Calculated properties

Calculations on a P substitutional on Se in trigonal Pt2 S4 Se2 Ta1 (space group P-3m1, no. 164) (1 in 8) with vdW-DF-C09 yield a near-Fermi-level density of states (DOS, window half-width ≈ 0.4 eV) of 0.332 states/eV per atom.
With PBE, we obtain for a neutral Sc-on-Ti antisite in Sc3TiN4 (space group Pm-3m) (32-atom cell) a near-Fermi-level density of states (DOS, window half-width ≈ 0.4 eV) of 0.157 states/eV per atom.
Calculations on rhombohedral Na1 O2 Ti1 (space group R3m, no. 160) with r2SCAN+D3(BJ) yield a near-Fermi-level density of states (DOS, window half-width ≈ 0.4 eV) of 0.482 states/eV per atom.
With revPBE, we obtain for a Zr substitutional on Ta in hexagonal Cu1 S2 Ta1 (space group P6_3mc, no. 186) (1 in 8) a near-Fermi-level density of states (DOS, window half-width ≈ 0.4 eV) of 0.097 states/eV per atom.
Calculations on a Cd substitutional on Al in rhombohedral Al2 Li3 (space group R-3m, no. 166) (under +1% of biaxial strain in the (0001) plane ({111} on the underlying cubic axes), 1 in 14) with r2SCAN+rVV10 yield a near-Fermi-level density of states (DOS, window half-width ≈ 0.4 eV) of 0.197 states/eV per atom.
With RPBE, we obtain for Hf3Co3Ge2Si (space group P-6) a near-Fermi-level density of states (DOS, window half-width ≈ 0.4 eV) of 0.612 states/eV per atom and a DOS spin polarization near E_F of 3.27 %.
Calculations on the neutral Mn vacancy in orthorhombic Cr1 Mn1 O4 (space group Cmmm, no. 65) (24-atom cell) with PBEsol yield a near-Fermi-level density of states (DOS, window half-width ≈ 0.4 eV) of 0.400 states/eV per atom, a DOS spin polarization near E_F of -30.63 %, a total spin magnetic moment of the cell of 4.309 μB and a maximum local spin moment of 2.440 μB.
Calculations on a S substitutional on P in rhombohedral F1 P1 Pb2 (space group R-3m, no. 166) (25% S) with PBEsol (remark: doubtful) yield a near-Fermi-level density of states (DOS, window half-width ≈ 0.4 eV) of 0.197 states/eV per atom.
Calculations on Ga substituting for Sn in SnSiGe2 (space group P3m1) (1 in 9) with LDA yield a near-Fermi-level density of states (DOS, window half-width ≈ 0.4 eV) of 0.102 states/eV per atom.
With PBEsol, we obtain for a neutral W vacancy in WGeSi (space group I4mm) (27-atom cell) a near-Fermi-level density of states (DOS, window half-width ≈ 0.4 eV) of 0.200 states/eV per atom.
Calculations on monoclinic Hf3 N4 Zr3 (space group Cm, no. 8) with PW91 yield a near-Fermi-level density of states (DOS, window half-width ≈ 0.4 eV) of 0.612 states/eV per atom.
Calculations on a N substitutional on C (site 4 of 4) in trigonal C4 Nb1 Si3 (space group P3m1, no. 156) (6.25% N) with PBEsol yield a near-Fermi-level density of states (DOS, window half-width ≈ 0.4 eV) of 0.265 states/eV per atom.
With PBEsol, we obtain for a Pb substitutional on Mg (site 2 of 3) in triclinic Mg1 Si1 (space group P-1, no. 2) (1 in 18) a near-Fermi-level density of states (DOS, window half-width ≈ 0.4 eV) of 0.302 states/eV per atom.
With rSCAN, we obtain for Ti2CN (space group R-3m) a near-Fermi-level density of states (DOS, window half-width ≈ 0.4 eV) of 0.307 states/eV per atom.
With r2SCAN+D3(BJ), we obtain for a neutral Se antisite on the Te site in trigonal Hf2 S1 Se2 Te1 (space group P3m1, no. 156) (24-atom cell) (remark: doubtful) a near-Fermi-level density of states (DOS, window half-width ≈ 0.4 eV) of 0.089 states/eV per atom.
With PBE, we obtain for a neutral Nb vacancy in NbMoN2 (space group P-6m2) (36-atom cell) a near-Fermi-level density of states (DOS, window half-width ≈ 0.4 eV) of 0.436 states/eV per atom.